A B–vacancy defect pair (BGa–VGa) in zinc-blende gallium monoarsenide (#216) (charge 0, spin 3/2, about Cs symmetry, nucleus: As with 3 Ga at 2.46 Å, 3.89 Å from the atom with the most spin, mean of 2 alike) was studied in HSE06 (remark: the ground state is unsure; the isotropic part lacks core polarization; in a test radical the isotropic part was over 25% off the all-electron value), where its ⁷⁵As A-tensor principal value closest to zero equals 120 MHz, its intermediate-magnitude principal value of the ⁷⁵As hyperfine tensor equals 120 MHz and its ⁷⁵As principal hyperfine coupling constant of largest magnitude equals 234 MHz. An As–Mn defect pair (AsN–MnGa) in α-gallium mononitride (charge +1, spin 3/2, about Cs symmetry, nucleus: As with 1 Mn at 2.28 Å and 3 Ga at 2.30 to 2.31 Å, part of the defect, 2.28 Å from the atom with the most spin) was studied in HSE06 (remark: the isotropic part lacks core polarization; in a test radical the isotropic part was over 25% off the all-electron value), where its ⁷⁵As A-tensor principal value closest to zero equals -4.90 MHz, its intermediate-magnitude principal value of the ⁷⁵As hyperfine tensor equals -11.9 MHz and its ⁷⁵As principal hyperfine coupling constant of largest magnitude equals -90.5 MHz. Within HSE06, As at the In position (AsIn) in zinc-blende indium monophosphide (charge +1, spin 1/2, about Td symmetry, nucleus: As with 4 P at 2.45 to 2.47 Å, part of the defect, 2.45 Å from the atom with the most spin) (remark: the isotropic part lacks core polarization; in a test radical the isotropic part was over 25% off the all-electron value) is found to have a ⁷⁵As A-tensor principal value closest to zero of 3176 MHz, an intermediate-magnitude principal value of the ⁷⁵As hyperfine tensor of 3176 MHz and a ⁷⁵As principal hyperfine coupling constant of largest magnitude of 3176 MHz.